| crystal | space group | functional | ΔH$_{mix}$ relative to Pb$_{3}$CdTe$_{4}$ (Cmmm) and Sn$_{3}$CdTe$_{4}$ (Cmmm) [meV per atom] |
|---|---|---|---|
| SnPb2CdTe4 | P2/m | r²SCAN | -1.535 |